Simulation summary

Ti₂WCu₄Al (P2₁/m), (001) slab, film thickness 11.3 Å
functional: r²SCAN
γ_surf: 2.14 J/m2

Sr₃Pd₇Si₂ (C2/m), neutral strontium interstitial, 36 atoms/cell
functional: HSE
DOS near EF (about ±0.4 eV): 0.307 states/eV per atom

TaWGe (P31m), titanium incorporated on the tantalum sublattice, on 1 of 9 sublattice sites
functional: GGA-PBEsol
DOS near EF (about ±0.4 eV): 0.456 states/eV per atom

ordered In₀.₂₅Ga₀.₇₅ (I4/mmm), (100) slab, film thickness 4.1 Å
functional: r²SCAN
remark: doubtful
DOS near EF (about ±0.2 eV): 0.380 states/eV per atom

MgPb₂SnTe₄ (P2/m), neutral magnesium interstitial, 32 atoms/cell
functional: r²SCAN
maximum host-atom displacement: 0.534 angstrom

ordered Ga₀.₇₅Al₀.₂₅P₀.₇₅Sb₀.₂₅ (R3m)
functional: B3PW91
calculated largest spacing between adjacent energy levels near the Fermi level: 0.950 eV
calculated electronic gap between occupied and empty levels: 0.950 eV

Zr₃V₂C₅ (R3̄m), hafnium incorporated on the zirconium sublattice (site 2 of 2), on 1 of 12 sublattice sites
functional: r²SCAN
remark: doubtful: the cells may differ in a second way, such as a distortion that only some of them made, so their differences needn't come from the stated change
substitutional energy: -0.33 eV

ScRu₂CoGa₄ (R3̄m), (112̄0) slab, film thickness 8.5 Å
functional: HSE
remark: doubtful: it includes the strain energy of another functional's geometry
γ_surf: 1.61 J/m2

ZrIrCuAl (F4̄3m), (110) slab, film thickness 6.6 Å
functional: MS1
DOS near EF (about ±0.2 eV): 0.593 states/eV per atom

CrCo3, (0001) film, about 8 Å thick, with Ni for the outermost Co
functional: GGA-PBEsol
remark: doubtful
DOS near EF (about ±0.2 eV): 1.315 states/eV per atom
spin polarisation in the vicinity of the Fermi level: -4.91 %
largest atomic spin magnetic moment: 1.400 Bohr magnetons

RhCu3Al6 (P3m1), Ga substituting for Al (site 1 of 6), 1 in 18
functional: r²SCAN
DOS near EF (about ±0.4 eV): 0.179 states/eV per atom

Ag₃Zn₃Ga₂ (C2/m), (010) slab, film thickness 8.5 Å
functional: HISS
remark: doubtful
DOS near EF (about ±0.2 eV): 0.205 states/eV per atom